Q: What does DFT-r2SCAN give for an added Mo atom in a-SrTiO<sub>3</sub> (defect charge +5, energetically preferred site of each cell, arithmetic mean over cells) (remark: this method missed its lab check; a learned potential made the glass)?
A: The distance from Mo to its nearest neighbor is 1.76 Å.